Simulation summary

| Compound | Symmetry | Case | Theory | Remark | Formation energy [eV] |
|---|---|---|---|---|---|
| ordered Cd0.5Zn0.5S | P3m1, no. 156 | neutral Cd vacancy defect (site 3 of 4), 48-site supercell, all Δμ = 0 relative to the elemental phases | DFT-PBE | - | 3.67 |
| Al6P4AsSb | Cm, no. 8 | neutral P antisite on the Al site (site 2 of 6), 36-site supercell, all Δμ = 0 relative to the elemental phases | DFT-PBE | doubtful: it includes the strain energy of another functional's geometry | 2.80 |
| galena (PbS) | Fm-3m | neutral Pb-on-S antisite, 32-atom cell, Pb-rich | PET-MAD-S 1.6 (machine-learned potential) | - | 1.68 |
| TiSn3S7Se | Cm, no. 8 | neutral S self-interstitial, 24-site supercell, all Δμ = 0 relative to the elemental phases | DFT-PBEsol | - | 0.37 |